At the PBEsol+D3 level, monoclinic K2Na3H5 (space group C2/m) (remark: doubtful: it includes the strain energy of another functional's geometry) shows an enthalpy of formation of -0.22 eV per atom.

At the DFT (PBEsol) level, orthorhombic RhInSn (space group Ima2) shows an enthalpy of formation of -0.41 eV per atom.

According to HSE06 hybrid DFT, Cu2PbGeCl6 (space group R-3) has an enthalpy of formation of -0.85 eV per atom.

According to DFT (PBEsol), trigonal magnesium orthogermanate (space group P-3m1) has an enthalpy of formation of -2.39 eV per atom.

At the SG4 level, hexagonal Mo2BGa (space group P63/mmc) shows an enthalpy of formation of -0.29 eV per atom.

At the DFT-LDA level, orthorhombic Li2AgAuTiS4 (space group I222) shows an enthalpy of formation of -0.98 eV per atom.

At the HSE06 hybrid DFT level, InAl2GaPSb3 (space group Cm) shows an enthalpy of formation of -0.28 eV per atom.

According to DFT (PBEsol), tetragonal LiCuSc2Se4 (space group I-42m) has an enthalpy of formation of -1.15 eV per atom.

At the r2SCAN+SOC level, tetragonal Au4ZnGe2 (space group P4/mmm) (remark: doubtful: it includes the strain energy of another functional's geometry) shows an enthalpy of formation of 0.08 eV per atom.

According to r2SCAN+rVV10, tetragonal LaNi2Ga2 (space group I4/mmm) has an enthalpy of formation of -0.55 eV per atom.

According to SevenNet-l3i5 (machine-learned potential), Pb4Se2STe (space group Cmmm) has an enthalpy of formation of -0.52 eV per atom.

At the optB86b-vdW level, NbPdAl (space group P63/mmc) shows an enthalpy of formation of -0.49 eV per atom.

According to PET-MAD-S 1.6 (machine-learned potential), monoclinic AlGa3SnAs2Se (space group Cm) has an enthalpy of formation of -0.35 eV per atom.

According to GAM, LuBr2Cl (space group P1) (remark: doubtful: it includes the strain energy of another functional's geometry) has an enthalpy of formation of -1.85 eV per atom.

According to AM05, orthorhombic Zr2Sn (space group Cmmm) (remark: doubtful: it includes the strain energy of another functional's geometry) has an enthalpy of formation of -0.51 eV per atom.

At the DFT-LDA level, monoclinic Ag2In2TeS3 (space group C2) (remark: doubtful: it includes the strain energy of another functional's geometry) shows an enthalpy of formation of -0.38 eV per atom.